compound & space group & case & functional & result \\
\hline
Ag$_{2}$In$_{2}$TiTe$_{4}$ & P4$_{2}$/mcm & - & r2SCAN+rVV10 & enthalpy of formation -0.32 eV/atom \\
CoNiB$_{2}$(111) & Amm2 & slab: large & r2SCAN meta-GGA & r²SCAN adsorption energy of H -0.45 eV; r²SCAN adsorption energy of Cl -0.93 eV; E$_{ads}$(H) − E$_{ads}$(Cl) (r2SCAN) 0.48 eV \\
CaPaSb2 & R-3m & (10-17) surface & r2SCAN meta-GGA & surface formation energy 0.80 J/m2 \\
Ni7Ti9O24 & R3 & - & r2SCAN meta-GGA & bulk modulus 179 GPa \\